Simulation summary

r2SCAN + SOC run on LiSr2InBr6 (R3) finished: r²SCAN energy gap with spin-orbit interaction = 3.53 eV